First-principles data

PBEsol on rescaled r2SCAN geometries run on metallic rhodium [Fm-3m], free-standing (100) slab, 1.14 nm thick,, slab of 6 atomic layers, ordered O adlayer (6.9 atoms/nm²) on the top surface, 300 K, transport along [001] (remark: not checked against measurements) finished: conductance per unit width in the ballistic limit = 21.3 G₀/nm, ballistic conductance per unit cross-sectional area = 1.46 ×10¹⁵ S/m², ballistic G/A as a fraction of the bulk value = 0.608, conductivity ratio σ/σ_bulk assuming equal, constant relaxation times = 0.360, ballistic conductance ratio G/G_clean (same crystallographic direction) = 0.756
RPBE on rescaled r2SCAN geometries run on ruthenium aluminide [Pm-3m], free-standing (110) slab, 1.05 nm thick,, slab of 5 atomic layers, ordered F adlayer (7.9 atoms/nm²) on the top surface, 300 K, transport along [001] (remark: not checked against measurements; functionals differ widely on its moments) finished: conductance per unit width in the ballistic limit = 14.3 G₀/nm, ballistic conductance per unit cross-sectional area = 1.04 ×10¹⁵ S/m², ballistic G/A as a fraction of the bulk value = 0.835, conductivity ratio σ/σ_bulk assuming equal, constant relaxation times = 0.584, ballistic conductance ratio G/G_clean (same crystallographic direction) = 0.926